Within GGA-PBEsol, GaAl₂N₃ [No. 139] is found to have a mean atomic volume of 8.7 Å³ per atom.